Computed values

crystal, symmetry, method, mean atomic volume [A^3/atom]
Nb4Ru5Pt, "C2/m, #12", PBEsol, 15.2
Li2InBS4, "I-4, #82", r2SCAN, 18.8